Calculated properties

Q: What does r²SCAN give for an O atom (bonded to 2 Ga and 1 Zn; 3.02 Å from the defect) at an O vacancy (charge 0; the missing O was bonded to 2 In and 1 Ga; nearest metals Ga at 1.6 Å, In at 1.8 Å, In at 2.4 Å, Ga at 3.4 Å and In at 3.6 Å) in amorphous InGaZnO4 of low density (4.75 g/cm³) (remark: such values missed their lab check; a learned potential made the glass)?
A: The ¹⁷O quadrupolar coupling constant C_Q is 5.20 MHz and the electric field gradient asymmetry parameter is 0.50.

Task: estimate the r²SCAN result for an O atom (bonded to 2 In and 1 Zn; 3.88 Å from the defect) at interstitial H (charge -1; as a hydroxyl; nearest metals Zn at 2.3 Å, Zn at 2.3 Å, Zn at 2.5 Å, In at 2.6 Å and Ga at 2.7 Å) in amorphous In-Ga-Zn oxide (In:Ga:Zn = 5:1:6) (remark: such values missed their lab check; a learned potential made the glass; it may ionize in a larger cell; metals trap two of the electrons, and in HSE06 such forms are almost never as stable as charge +1; includes a lasting rearrangement of the glass).
Answer: ¹⁷O quadrupolar coupling constant C_Q 4.04 MHz and electric field gradient asymmetry parameter 0.53

Task: estimate the PBEsol on HSE06 geometries result for interstitial Pt in α-quartz SiO2 (space group P3221) (charge +1, spin 1/2, about C2 symmetry, nucleus: Si with 4 O at 1.59 to 1.67 Å, 2.78 Å from the atom with the most spin, mean of 2 alike).
Answer: site spin magnetisation (Voronoi-cell integration) 0.000 electrons

Q: What does optB88-vdW//rev-vdW-DF2 give for Mo(CH2CHCH2)* + O* → Mo* + CH2CH(CH2)O* on Mo(111) (remark: the same calculation in rev-vdW-DF2 missed its lab check; the saddle has no imaginary mode on a rigid slab; the saddle is only one stage's, and another may be higher; DFT didn't follow the whole path)?
A: The energy barrier measured from the isolated adsorbed reactants is 2.07 eV.

Q: What does HSE06 + Boltzmann transport with a constant mean free path give for orthorhombic CuS (space group Cmcm) (r2SCAN structure, axes a < b < c) (remark: not checked against measurements)?
A: The relative resistivity change in a transverse magnetic field (orbital effect, averaged over three axes, B times mean free path of 100 T nm) is 0.79 %, the relative resistivity change in a transverse magnetic field (orbital effect, averaged over three axes, B times mean free path of 1000 T nm) is 28 %, the orbital LMR at B × MFP = 100 T nm (mean of three axes) is 0.53 % and the orbital LMR at B × MFP = 1000 T nm (mean of three axes) is 5.8 %.

Q: What does r2SCAN+rVV10 give for P42/nmc tetragonal Hf0.5Zr0.5O2, Pb on 6.25% of cation sites, compensating O vacancies on 3.12% of O sites (zero stress, one Hf15Zr15Pb2O62 special quasirandom structure (SQS)) (remark: the tetragonal cell is distorted, and is tetragonal only on average)?
A: The volumetric mass density is 8.336 g cm⁻³ and the effective polar phonon frequency ω_eff is 269 cm-1.

Q: What does r2SCAN+SOC give for tetragonal LaRuGe (space group P4/nmm, tetragonal) (at the r2SCAN equilibrium geometry)?
A: The Sharvin conductance per unit area through the (001) plane is 0.486 ×10¹⁵ S/m², the Sharvin conductance per unit area through the (100) plane is 0.404 ×10¹⁵ S/m², the Sharvin conductance per unit area through the (110) plane is 0.417 ×10¹⁵ S/m², the Sharvin conductance per unit area through the (101) plane is 0.459 ×10¹⁵ S/m² and the Sharvin conductance per unit area through the (111) plane is 0.442 ×10¹⁵ S/m².

Q: What does r2SCAN on HSE06 geometries give for the Sn–vacancy pair in elemental silicon (Si) (charge +1, spin 1/2, about C2h symmetry, nucleus: Si with 4 Si at 2.35 to 2.36 Å, 3.89 Å from the atom with the most spin, mean of 4 alike) (remark: sensitive to the k-mesh; the isotropic part lacks core polarization)?
A: The isotropic ²⁹Si hyperfine parameter A_iso is -10.0 MHz and the silicon-29 dipolar hyperfine coupling constant (A∥ − A_iso)/2 is -2.97 MHz.

Task: estimate the r2SCAN-D4//ωB97X-D3(BJ) result for gaseous CoCp(CO) (name: carbonyl(cyclopentadienyl)cobalt) (remark: not checked against measurements).
Answer: adiabatic EA 1.07 eV and E(neutral) − E(anion) at the anion's equilibrium geometry 1.54 eV

Task: estimate the GGA-PBEsol result for wurtzite Al0.83Sc0.17N with La on 16.7% of the cation sites (stress-free, one quasi-random Al32Sc8La8N48 cell) (remark: not checked against measurements).
Answer: a-axis lattice parameter 3.332 Å and c-axis length 5.178 Å

Task: estimate the PBE0-D3(BJ)//ωB97M-V result for the gas-phase reaction HfCl3(OiPr) → HfHCl3 + Me2CO (remark: not checked against measurements; the saddle lies below the separated products).
Answer: ΔH‡_298K for a single step 188.7 kJ/mol

Q: What does rev-vdW-DF2 give for the reaction Ir(MeCp)(chd)* + O* → Ir(cyclo[CH2CHCHCHCHCH])(MeCp)* + OH* on Ir(111) precovered with 5.0 O per nm² (1.61 nm² cell, chd: 1,3-cyclohexadiene)?
A: The C-H bond length in the transition state (breaking bond) is 1.34 Å, the r(H···O) of the newly forming bond in the transition structure is 1.25 Å, the magnitude of the imaginary frequency at the transition state in the rigid-slab approximation is 1181 cm-1, the net atomic Bader charges summed over the adsorbate in the transition state is 0.02 e and the zero-point vibrational energy correction to the forward reaction barrier is -0.12 eV.

Q: What does HSE06-D3//r2SCAN+rVV10 give for NH/fluorinated α-Al2O3(0001) (15.3 bridging F nm⁻²) (coverage 0.73 per nm², reacted: NHF (with F from the surface, on Al)) (remark: not checked against measurements; other products may be lower)?
A: The energy change on reactive adsorption of the gas-phase molecule (negative if exothermic) is -0.41 eV.

Task: estimate the r2SCAN+SOC + Boltzmann transport with a constant relaxation time result for monoclinic BaSb3 (space group C2/m, monoclinic) (r2SCAN-relaxed structure, c < b < a) (remark: the same calculation in r2SCAN missed its lab check on Hall coefficients for a constant mean free path; without dispersion, so weakly bound layers or chains may lie too far apart; the mean Hall coefficient's sign depends on the scattering that is assumed; so anisotropic that a polycrystal's value can lie far from the mean).
Answer: direction-averaged ordinary low-field Hall coefficient R_H at 295 K (negative for electrons) 10.3 ×10⁻¹⁰ m³/C

Q: What does a collision-limit estimate on r2SCAN-D4//PBE0-D3(BJ) give for the gas-phase reaction AlMe(NH2)2 → Al(NH2)2 + Me (remark: not checked against measurements)?
A: The log10 of the upper-bound first-order rate constant (s⁻¹) in the high-pressure limit at 200 °C is -18.2, the log10 of the upper-bound first-order rate constant (s⁻¹) in the high-pressure limit at 300 °C is -11.8 and the log10 of the upper-bound first-order rate constant (s⁻¹) in the high-pressure limit at 400 °C is -7.4.

Task: estimate the scalar-relativistic r2SCAN result for the P + Xe system (two neutral atoms in free space) (b = 0 trajectory on the lowest electronic state found, as a function of relative translational energy) (remark: not checked against measurements).
Answer: minimum interatomic separation R_min in a collision at 1000 eV 0.576 Å and minimum interatomic separation R_min in a collision at 3000 eV 0.3857 Å